DFT results

When the band of the symmetric Ge-O stretch of OH bonded to Ge (one mode per cell) at the reacting site before the step Ge-O-H* + HfCl4 → Ge-O-HfCl3* + HCl (earlier: GeCl4 binds at O-H and loses Cl as HCl, then H2O replaces the grafted group's Cl with OH, releasing HCl (three times)) on Q³ α-cristobalite SiO₂(101) surface (4.9 SiOH nm⁻²) (cell area 1.6 nm²) is calculated with DFT-PBEsol, the average length of the bonds undergoing the stretching vibration is 1.773 angstrom. We ran RPBE on r2SCAN geometries on the recoil ejection of H from the surface of clean Si(100)-p(2×2) buckled-dimer surface after addition of 3.4 HF per nm² (H knocked outward at 0° to the surface normal, starting 0.08 Å below the highest atom, 1 H-Si bond to the substrate, 1.18 nm² supercell at 0 K) (remark: the same calculation in r2SCAN missed its lab check on differences between elements' cohesive energies) and found that its unrelaxed binding energy of H (cost of removal as a neutral atom, all atoms fixed) is 3.34 eV. When a Si atom (bonded to 2 Si at 2.35 Å and 1 Ge at 2.55 Å; 2.0 Å from the defect's centre; 7.9 Å into the Si0.75Ge0.25 from the interface) at a Si vacancy (charge 0; 8.9 Å into the Si0.75Ge0.25 from the interface) in a stack of SiO2 on Si0.75Ge0.25(001) strained to Si is calculated with r2SCAN ΔSCF on HSE06 geometries (remark: atoms' shifts narrowly missed their lab check; one small model of the interface; the alloy is an ordered stand-in; the frozen core made Si's shifts 12% too large in test molecules; not converged with the cell's size), the Si 2p core-level shift relative to the same atom in the defect-free structure is -0.10 eV. When an O atom (bonded to 4 In; to 4 In and 1 Ga without the defect; 2.57 Å from the defect) at an O vacancy holding two H (charge 0; as two H on metals; the missing O was bonded to 1 In and 2 Ga; nearest metals Ga at 2.0 Å, Ga at 2.1 Å, In at 2.4 Å, In at 2.9 Å and Ga at 3.6 Å) in amorphous In-Ga-O with In:Ga = 2:1 is calculated with HSE06 on r2SCAN geometries (remark: such values missed their lab check; a learned potential made the glass), the C_Q(¹⁷O) is 1.70 MHz. When the reaction Ru(CH3CH(CH2)CH3)Cl3* → RuCl3* + CH3CH(CH2)CH3* on Al/Ru-terminated RuAl(110) is calculated with harmonic transition-state theory on r2SCAN+rVV10//rev-vdW-DF2 (remark: the same calculation in rev-vdW-DF2 missed its lab check on barriers; the slab's lower magnetic state isn't used), the 200 °C forward rate constant, log10(k/s⁻¹) is 5.0, the 300 °C forward rate constant, log10(k/s⁻¹) is 6.6, the 400 °C forward rate constant, log10(k/s⁻¹) is 7.7 and the log10(k_rev/s⁻¹) at 300 °C, per site at unit coverages is 8.5. When the reaction O-H* + Ta(NMe2)5 → O-Ta(NMe2)4* + HNMe2 (first ligand exchange) on amorphous InGaZnO₄ surface with an OH density of 6.9 nm⁻² (1.16 nm² surface cell) is calculated with r2SCAN+rVV10 (remark: this method missed its lab check on barriers; a barrierless path may exist; crowded by its periodic images; one patch of a glass that a learned potential made; the saddle may be that of another motion), the barrier height with respect to an intermediate is 0.29 eV and the transition-state energy relative to the separated reactants is -1.67 eV. We ran HSE06 on r2SCAN+rVV10 geometries on yttrium-doped rocksalt ZnO, dopant site fraction 12.5%, compensating cation-vacancy site fraction 6.25% (zero pressure, one Zn₃₉Y₆O₄₈ SQS) (remark: this method missed its lab check) and found that its calculated VBM–CBM gap (counting any defect levels) is 3.20 eV. We ran TASK on C on N's site with added H near the interface of Al2O3 on GaN(0001) (Ga-face GaN(0001)/Al₂O₃, interface no. 1, 4.1 Å on the GaN side) (remark: one site in one model; shallow levels aren't counted) and found that its thermodynamically stable charge state for all Fermi levels in the GaN gap is 0.00 e. When V_O near the a-SiO₂/β-Ga₂O₃(-201) interface (5.1 Å into the amorphous SiO2 from interface 1, total charge 0, reaction: Si-Si + H2 → Si-H + H-Si) is calculated with r2SCAN+rVV10 (remark: one path at one site in one model; the reactants have a lower arrangement; not checked against measurements), the forward activation energy is 1.74 eV and the energy difference between final and initial states, E_f − E_i is -0.79 eV. When the gas-phase ligand exchange SiBr4 + BCl3 → SiBr3Cl + BBrCl2 is calculated with transition-state theory with Eckart tunneling on ωB97M-V//ωB97X-D3(BJ) (remark: not checked against measurements), the log₁₀ of the rate coefficient in cm³ molecule⁻¹ s⁻¹ at 100 °C in the high-pressure limit is -34.7, the log₁₀ of the rate coefficient in cm³ molecule⁻¹ s⁻¹ at 200 °C in the high-pressure limit is -30.5, the log₁₀ of the rate coefficient in cm³ molecule⁻¹ s⁻¹ at 300 °C in the high-pressure limit is -27.7 and the log₁₀ of the rate coefficient in cm³ molecule⁻¹ s⁻¹ at 400 °C in the high-pressure limit is -25.7. When the second transition state in the aqueous cleavage of the Si-O bond of Si(OH)2-O in the ring Si(OH)2O(SiH2O)2 (a cluster model of strained SiO2) by H3PO4 with H3O⁺ (3 further explicit waters, etchant at 1 mol/L, its parts already together, associative path; at this point: 2 H transfers) is calculated with B3LYP-D4/C-PCM, the Si-O bond distance (bond to the leaving group) is 1.680 angstrom and the imaginary frequency magnitude is 433 cm-1. We ran HSE06 on r2SCAN geometries on an O atom (bonded to 1 In and 3 Zn; 3.98 Å from the defect) at interstitial H (charge -1; as H on metal; nearest metals Zn at 1.6 Å, Zn at 1.8 Å, Zn at 2.2 Å, Zn at 3.3 Å and Zn at 3.3 Å) in amorphous In-Zn-O with In:Zn = 1:5 (remark: such values missed their lab check; a learned potential made the glass; usually not the lowest form at this charge; includes a lasting rearrangement of the glass) and found that its C_Q(¹⁷O) is -2.01 MHz. We ran DFT-PBEsol on tetragonal P42/nmc ZrO₂ with Y substituting 3.12% of the cation sites and H substituting 1.56% of the anion sites (zero pressure, one Zr₃₁YO₆₃H SQS) (remark: not checked against measurements) and found that its shortest pseudocubic lattice parameter is 5.075 angstrom, its median of the three pseudocubic lattice parameters is 5.075 angstrom and its longest pseudocubic lattice constant is 5.179 angstrom. We ran LDA on r2SCAN+rVV10 geometries on wurtzite AlN with Zr replacing Al at the 180° domain wall on (21-30) (an IDB* broken by a kink at every 2.5 cells, which steps forward by shifting these kinks along, carrying one defect of charge +1 on every 123 Å² of wall) (remark: not checked against measurements) and found that its domain-wall motion barrier without the defect, for the same wall area is 1.448 eV. We ran DFT-HSE06 on a complex of a zirconium-for-aluminum substitution and a calcium-for-aluminum substitution (ZrAl–CaAl) in α-Al₂O₃ (charge +1, spin 1/2, about C1 symmetry, nucleus: Al with 6 O at 1.79 to 2.19 Å, 2.19 Å from the atom with the most spin) and found that its aluminum-27 nuclear quadrupole coupling eQV_zz/h is -6.89 MHz, its EFG asymmetry parameter η is 0.81, its atomic spin population (Voronoi partitioning) is -0.007 electrons, its site-projected net spin of s character (PAW sphere) is -0.003 electrons, its net p-electron spin within the atom's projector augmented-wave sphere is -0.004 electrons and its d-projected spin magnetization within the atom's PAW sphere is -0.001 electrons. When a single water molecule incorporated molecularly or as two hydroxyl groups in amorphous indium gallium zinc oxide (In:Ga:Zn = 2:1:2) (E_F at the CBM, relative to gas-phase H2O) is calculated with HSE06 (relaxed in HSE06) (remark: a learned potential made the glass; not checked against measurements, and a related check on crystals missed; without dispersion), the standard deviation of the hydroxyl-pair formation energy over sites neighbouring voids, charge 0 is 0.33 eV. We ran harmonic transition-state theory on r2SCAN+rVV10//rev-vdW-DF2 on NH₃* dissociation into NH₂* + H* on the Mo(110) surface at an acac coverage of 2.3 nm⁻² (1.75 nm² cell, acac: acetylacetonate) (remark: the same calculation in rev-vdW-DF2 missed its lab check on clean surfaces' barriers; the layer has a lower arrangement that the search missed) and found that its 200 °C forward rate constant, log10(k/s⁻¹) is 8.5, its 300 °C forward rate constant, log10(k/s⁻¹) is 9.2 and its 400 °C forward rate constant, log10(k/s⁻¹) is 9.8. When N on O's site next to Sr on Zr's site in monoclinic ZrO2 in P21/c (in its lowest form at each charge) is calculated with DD-r2SCAN (remark: not checked against measurements), the relaxation volume at charge +2, Fermi level at the top of the valence band is 16.1 Å^3 and the V_rel (q = +2, E_F = CBM) is 16.7 Å^3. We ran RPBE//r2SCAN+rVV10 on the reaction O-H* + O-SiH(NMe2)2* → (O)2SiH(NMe2)* + HNMe2 (later ligand exchange; following O-H* + SiH(NMe2)3 → O-SiH(NMe2)2* + HNMe2; the grafted Si is bonded to one O of the surface) on hydroxylated monoclinic HfO₂(001) surface bearing 7.6 bridging OH per nm² (1.06 nm² supercell) (remark: r2SCAN+rVV10 missed its lab check on barriers; a higher saddle may lie on the way; a lower path may exist; the by-product is still bonded) and found that its transition-state energy relative to the adsorbed products is 0.04 eV. When a silver-for-hafnium substitution (AgHf) in ordered Hf₀.₅Zr₀.₅O₂ in Pc (net spin moment: 1 μB for charge -2, 0 μB for charge -3) is calculated with DFT-HSE06 (remark: the host also self-traps holes; such barriers missed their lab check, and real ones can be far lower), the classical barrier to hole trapping by the defect in charge state -3, from configuration-coordinate curves is 0.93 eV and the activation barrier for capture of a hole at charge -3, Marcus model is 0.68 eV. When the etch step (*Ge)(*GeH)2Ge(OCH3) + H2O(g) → (*Ge)(*GeH)Ge(OCH3)(OH) + *GeH2 (H2O breaking the Ge-Ge chain bond) on Ge(110) with a monolayer of H (one on each outermost Ge atom) (1.36 nm² surface cell) is calculated with r2SCAN+rVV10, the Ge-O distance at the transition state (a bond that the reaction forms) is 1.94 Å, the Ge-H distance at the transition state (a bond that the reaction forms) is 1.80 Å, the scissile O–H bond length in the transition structure is 1.17 angstrom, the scissile Ge–Ge bond length in the transition-state geometry is 3.51 angstrom and the lower limit of the transition-state imaginary vibrational frequency is 510 cm-1. When Hf(NH₃)I* → Hf(NH₂)(HI)* on Hf/N-terminated HfN(100) is calculated with r2SCAN+rVV10//rev-vdW-DF2 (remark: the same calculation in rev-vdW-DF2 missed its lab check; probably too high; only an estimate, as no saddle converged; a reactant or product has no intact minimum), the forward activation barrier from the adsorbed reactant is 1.03 eV. When a ruthenium interstitial (Ruᵢ) in Ni₂Si in Pnma is calculated with optB86b-vdW on r2SCAN geometries (remark: not checked against measurements; it pushes an atom of Ni off its site), the E_sol(Ru) vs. bulk Ru is 2.97 eV. When the etch step (*GeH)(*Si)2SiH + H(g) → (*Si)2SiH2 + *GeH• (H• breaking the Si-Ge dimer bond, from the Si side) on Si0.5Ge0.5(100)-(2×1), with one H on each dimer atom (at a site with one Si that starts bonded to H at 1.49, Si at 2.35, Si at 2.36 and Ge at 2.46 Å, whose 2.46 Å bond breaks, 1.22 nm² cell) is calculated with r2SCAN+rVV10 (remark: not checked against measurements; one random arrangement of the alloy), the reaction energy from separated reactants to product is -1.49 eV.